Ge_Hf point defect close to the interface of amorphous HfO₂ on amorphous InGaZn₄O₇, interface 1, depth 1.1 Å into a-HfO₂, 5 oxygen neighbors
functional: r2SCAN
remark: one site in one model; the glass itself may hold the carrier; includes a wider rearrangement of the stack; involves a charge at which the stack's own anions bond to each other; the same calculation in HSE06 missed its lab check
Et − Ev (+2/0), a-InGaZn₄O₇: 0.21 eV

ZnO, Zn vacancy adjacent to Sn substituting for Zn, charge-state-specific ground-state geometry
functional: HSE06
remark: not checked against measurements
lowest of the three principal elastic dipole components, charge +2, Fermi level pinned to the VBM (positive = lattice dilation): 7.0 eV
intermediate principal value of the elastic dipole tensor (positive = expansive) for charge state +2, Fermi level at the VBM: 14.2 eV
largest eigenvalue of the defect force-dipole tensor at charge +2, with the Fermi level at the valence band edge (positive when the defect expands the lattice): 14.4 eV

polar orthorhombic (Pca21) Hf0.75Zr0.25O2 with Gd on 6.25% of the cation sites and compensating vacancies on 1.56% of the O sites, stress-free, one quasi-random Hf23Zr7Gd2O63 cell
functional: PBEsol
remark: not checked against measurements
bulk modulus (Voigt–Reuss–Hill average): 208 GPa
polycrystalline shear modulus in the Hill approximation: 101 GPa

gaseous AsMe2(NEtMe)⁺, doublet, cation of: (ethylmethylamino)dimethylarsine
functional: ωB97X-D3(BJ)
Hirshfeld atomic charge of As: 0.42 e
Hirshfeld fragment charge per coordinated methyl group: 0.10 e
Hirshfeld charge of the ethylmethylamido group: 0.38 e
Hirshfeld atomic spin population of arsenic: 0.31
Hirshfeld spin population on each methyl ligand: 0.06
sum of Hirshfeld atomic spin populations over the ethylmethylamido ligand: 0.56

the gas-phase protolysis Ni(CH2CHCH2)Cp + HBr → Ni(CH2CHCH2)Br + CpH
functional: transition-state theory with Eckart tunneling on PW6B95-D3(BJ)//ωB97X-D3(BJ)
remark: the same calculation in ωB97M-V missed its lab check on rates
log10 of the high-pressure-limit rate constant (cm³ molecule⁻¹ s⁻¹) at 100 °C: -20.1
log10 of the high-pressure-limit rate constant (cm³ molecule⁻¹ s⁻¹) at 200 °C: -18.7
log10 of the high-pressure-limit rate constant (cm³ molecule⁻¹ s⁻¹) at 300 °C: -17.8
log10 of the high-pressure-limit rate constant (cm³ molecule⁻¹ s⁻¹) at 400 °C: -17.1

pseudomorphic Si₀.₅Ge₀.₅/Si(001), Ge atom (bonded to 2 Si at 2.42 to 2.47 Å and 1 Ge at 2.45 Å; 2.1 Å from the defect's centre; 6.4 Å into the Si0.5Ge0.5 from the interface) at a Ge vacancy (charge -1; spin moment 1 μB; 7.8 Å into the Si0.5Ge0.5 from the interface) in a stack
functional: HSE06 ΔSCF
remark: atoms' shifts narrowly missed their lab check; one small model of the interface; the mean of any spin-split line
Ge 2p core-level shift (CLS) from the mean binding energy inside the Si₀.₅Ge₀.₅ in the absence of the defect: -0.81 eV

oxidation by H₂O₂ in water of the Si-C bond of Si(OH)₂F-CH₂SiH₃, a molecular model of SiC or SiCO, extra explicit H2O: 3, etchant: 1 mol/L, reaction type: multistep oxidation
functional: ωB97M-V/SMD//B3LYP-D4
remark: this method missed its lab check; probably too high, as this functional overestimates saddles with a long O-O bond
contribution of the gas-phase electronic energy to Δ‡G at T = 25 °C: 42.1 kJ/mol
continuum solvation correction ΔΔG_solv to the free-energy barrier at 25 °C: 42.3 kJ/mol
ΔZPVE term in ΔG‡ (25 °C): 4.2 kJ/mol
thermal enthalpy component of the free energy barrier at 25 °C: -2.2 kJ/mol
−TΔ‡S (25 °C): 57.5 kJ/mol

sapphire (Al₂O₃), interstitial Al, net magnetization 1 μB (q = 0), 0 μB (q = -1), metastable geometry for q = -1
functional: HISS
remark: such values missed their lab check
Franck–Condon shift dFC in charge state 0, from the geometry of charge state -1: 1.74 eV
HR factor, q = 0, starting at the q = -1 geometry: 31
energy of the effective phonon mode at charge 0, 1D configuration coordinate for the 0/-1 transition: 49 meV
Franck–Condon shift dFC in charge state -1, from the geometry of charge state 0: 1.79 eV
HR factor, q = -1, starting at the q = 0 geometry: 30
energy of the effective phonon mode at charge -1, 1D configuration coordinate for the 0/-1 transition: 54 meV

[Y(C₂H₄O₇P₂)(H₂O)₄]- in aqueous media, capped trigonal prismatic, singlet, ligand bound by 3 phosphoryl O, protonated at alcohol O; ligand, in any protonation state: 1-hydroxyethane-1,1-diphosphonate
functional: B3LYP-D4/C-PCM with no outer waters
harmonic frequency of the highest-energy normal mode: 3836 cm⁻¹

clean Si(100)-p(2×2) buckled-dimer surface after addition of 0.8 HBr per nm², recoil ejection of SiH from the surface, T = 0 K, supercell area 1.18 nm², outward normal recoil of the whole SiH species, with its Si atom 2.02 Å deeper than the topmost atom and 3 Si–Si bonds to the surface
functional: PBEsol on r²SCAN geometries
remark: the same calculation in r2SCAN missed its lab check on differences between elements' cohesive energies
unrelaxed removal energy of neutral SiH (all atoms fixed): 6.63 eV

clean GaP(110) surface, etch step *PH + HF(g) → F (on 1 Ga) + *PH-H (HF splitting its H-F bond; once the site has reacted with 1 HF), A = 1.25 nm² per surface cell
functional: r²SCAN+rVV10
product-state length of the new P-H bond: 1.42 angstrom

CaF2 in Fm-3m, O on F's site next to interstitial F, charge -1, C3v symmetry, atom: the defect's F, with 1 O, 4 Ca and 7 F as neighbours
functional: r2SCAN
ωE (stiffest axis, all other atoms clamped): 292 cm⁻¹
middle principal Einstein frequency of the atom with the rest of the lattice held fixed: 291 cm⁻¹
single-atom vibrational frequency in the softest direction with all other atoms frozen: 288 cm⁻¹